With GGA-PBEsol, we obtain for hexagonal AlTe (P6_3/mmc) a mean atomic volume of 24 Å³/atom. With r2SCAN0, we obtain for monoclinic ordered Hf0.5Zr0.5S0.5Se1.5 (Pm) a calculated E_gap of 2.1 eV. Calculations on trigonal HfVSe2S2 (P3m1) (4/4 superlattice) with rVV10+SOC yield a N(E) within ~0.4 eV of EF of 0.479 states/eV per atom, a largest local spin magnetic moment μ_spin of 1.227 μ_B and a maximum on-site orbital magnetic moment (absolute value) of 0.021 μ_B. Calculations on BaLiCuO2 (Imma) (1 + 1 superlattice) with rigid-ion Morse (force field) (remark: doubtful: it relaxed to a cell whose proportions differ from the given one's by over 8%) yield a K0 of 51 GPa.